| crystal | symmetry | system | theory | remark | result |
|---|---|---|---|---|---|
| Mo3TaS7Se | P3m1 | - | r2SCAN+D3(BJ) | - | mean density of states in a window of roughly ±0.4 eV centred on EF 0.188 states/eV per atom |
| Al4CuRu | I4/mmm | - | LDA | - | mean density of states in a window of roughly ±0.4 eV centred on EF 0.474 states/eV per atom |
| Al3PdMg3Ge2 | P-62m | arsenic incorporated on the germanium sublattice, 16.7% As doping | HISS | - | mean density of states in a window of roughly ±0.4 eV centred on EF 0.127 states/eV per atom |
| Al3IrMg2 | R-3m | gold incorporated on the iridium sublattice, 1/8 substitution | HISS | - | mean density of states in a window of roughly ±0.4 eV centred on EF 0.286 states/eV per atom |
| L12 Rh3V | - | molybdenum incorporated on the rhodium sublattice, 1/24 substitution | WC | - | mean density of states in a window of roughly ±0.4 eV centred on EF 0.792 states/eV per atom |
| Cu2RuO5 | C2/m | - | HSE06 | - | mean density of states in a window of roughly ±0.4 eV centred on EF 0.282 states/eV per atom |
| η2-CuAl | C2/m | nickel incorporated on the copper sublattice (site 2 of 3), 1/15 substitution | v2-sregTM | - | mean density of states in a window of roughly ±0.4 eV centred on EF 0.208 states/eV per atom |
| Al4Pt3Rh | R3 | neutral rhodium vacancy defect, supercell size: 32 atoms | HSE06 | - | mean density of states in a window of roughly ±0.4 eV centred on EF 0.319 states/eV per atom |
| Cu6CaO8 | Fm-3m | neutral copper vacancy defect, supercell size: 30 atoms | PBEsol | - | mean density of states in a window of roughly ±0.4 eV centred on EF 0.485 states/eV per atom |
| LaYIrZn | F-43m | Gd substituting for La, 1 in 8 | HSE12s | - | mean density of states in a window of roughly ±0.4 eV centred on EF 0.456 states/eV per atom; spin polarization near the Fermi level -0.15 %; total magnetization of the cell 7.171 μ_B; maximum site-projected spin moment 7.147 μ_B |
| NiCoCe2N | P4/mmm | - | PBEsol | - | mean density of states in a window of roughly ±0.4 eV centred on EF 2.704 states/eV per atom; spin polarization near the Fermi level 11.49 %; maximum site-projected spin moment 0.582 μ_B |
| VTiHf4N4 | Cm | - | BEEF-vdW | - | mean density of states in a window of roughly ±0.4 eV centred on EF 0.478 states/eV per atom |
| ZnLaMg4 | Pmma | neutral antisite magnesium on the zinc sublattice, supercell size: 24 atoms | r2SCAN+D4 | - | mean density of states in a window of roughly ±0.4 eV centred on EF 0.515 states/eV per atom |
| Pt2RhY | P4/mmm | - | HSE06 | - | mean density of states in a window of roughly ±0.4 eV centred on EF 0.679 states/eV per atom |
| Bi2NiTi6 | P31m | - | MGGAC | - | mean density of states in a window of roughly ±0.4 eV centred on EF 0.877 states/eV per atom |
| GaB4P5 | R3m | neutral interstitial lithium, supercell size: 30 atoms | PBEsol | doubtful: it relaxed to a cell whose proportions differ from the given one's by over 8% | mean density of states in a window of roughly ±0.4 eV centred on EF 0.155 states/eV per atom |